1. ordered In0.5Ga0.5Te (R-3m, #166): PBEsol heat of formation -0.26 eV per atom
2. 3C-SiC (F-43m, #216): PBE+D3(BJ) (remark: doubtful: it includes the strain energy of another functional's geometry) heat of formation -0.32 eV per atom [measured: formation enthalpy -65.3 kJ/mol (β, cubic, 298 K)]
3. Cr5Te3S5 (Cm, #8): SevenNet-l3i5 (machine-learned potential) heat of formation -0.49 eV per atom
4. BiSc3Se2Te2S2, sheet: MACE-MPA-0 (machine-learned potential) heat of formation -1.24 eV per atom
5. CdSb (Pbca, #61): PET-OMat-S (machine-learned potential) heat of formation -0.04 eV per atom [measured: formation enthalpy -14.4 kJ/mol (298 K)]
6. CaMgO4 (P21/c, #14): LDA (remark: doubtful: it includes the strain energy of another functional's geometry) heat of formation -2.13 eV per atom
7. ordered Sc0.6In0.2Ga0.2N (Cm, #8): PBE heat of formation -1.00 eV per atom
8. ordered Mg0.5Zn0.5I2 (P2/m, #10): rev-vdW-DF2 heat of formation -1.08 eV per atom
9. Ta4Nb3MoC6 (Pm, #6): PBEsol heat of formation -0.59 eV per atom
10. ordered VAl0.5Ga0.5O3 (R3, #146): vdW-DF2 (remark: doubtful: it includes the strain energy of another functional's geometry) heat of formation -2.52 eV per atom
11. ReSb4 (P-1, #2): optB88-vdW (remark: doubtful: it includes the strain energy of another functional's geometry) heat of formation 0.35 eV per atom
12. BiSi2NbO8 (I-4m2, #119): PBE heat of formation -2.24 eV per atom
13. MoReS4 (C2/m), sheet, 1 layer: PBE+D3(BJ) heat of formation -0.60 eV per atom
14. W2S3Se (Pm), sheet, 1 layer: PBE+D3(BJ) heat of formation -0.76 eV per atom
15. TiMoRe2 (Fm-3m, #225): r2SCAN+SOC (remark: doubtful: it includes the strain energy of another functional's geometry) heat of formation -0.32 eV per atom
16. wollastonite (CaSiO3) (P-1, #2): MACE-MPA-0 (machine-learned potential) heat of formation -3.19 eV per atom [measured: formation enthalpy -378.6 kcal/mol (β (wollastonite), 298 K)]
17. CuSnO2 (P4mm, #99): vdW-DF (remark: doubtful: it includes the strain energy of another functional's geometry) heat of formation -0.87 eV per atom
18. Cs4HfZrI7Br5 (P1): PBEsol heat of formation -1.62 eV per atom
19. Au3CuBi2In2Sn (P3m1, #156): PBE+D3(BJ) heat of formation -0.02 eV per atom
20. BiPd (P63/mmc): PET-MAD-S 1.6 (machine-learned potential) heat of formation -0.30 eV per atom
21. orthorhombic PdS2 (Pbca): r2SCAN+rVV10 heat of formation -0.42 eV per atom [measured: formation enthalpy -78.211 kJ/mol, or -0.2702 eV/atom (298 K)]
22. TaMo2ReS8 (Imm2, #44): PBE+D3(BJ) heat of formation -1.01 eV per atom
23. CdZnAl2Ga2O8 (Imm2): LDA heat of formation -2.51 eV per atom
24. ordered TaAs0.25P0.75 (Cm, #8): PET-OMat-S (machine-learned potential) heat of formation -0.82 eV per atom
25. AlGa2BN4 (Amm2, #38): PET-MAD-S 1.6+D3(BJ) (machine-learned potential) heat of formation -0.89 eV per atom
26. PtPdSi2 (Pmn21): PBE (remark: doubtful: it includes the strain energy of another functional's geometry) heat of formation -0.58 eV per atom
27. spinel CdIn2O4 (Fd-3m): PBEsol heat of formation -1.53 eV per atom
28. YSc2InN4 (I-4m2, #119): PET-MAD-S 1.6 (machine-learned potential) heat of formation -1.56 eV per atom
29. ordered Al0.5In0.5P0.5As0.5 (Pm, #6): LAK (remark: doubtful: it includes the strain energy of another functional's geometry) heat of formation -0.53 eV per atom
30. ringwoodite (Mg2SiO4): MACE-MPA-0 (machine-learned potential) heat of formation -2.89 eV per atom [measured: formation enthalpy -2133.2 kJ/mol (γ (spinel), 298 K, assessed from calorimetry and phase equilibria)]
31. Cs3Sr2PbCl9 (P-3m1, #164): r2SCAN+D3(BJ) (remark: doubtful: it includes the strain energy of another functional's geometry) heat of formation -2.37 eV per atom
32. Sb2SeTe2 (C2/m, #12): PBEsol heat of formation -0.15 eV per atom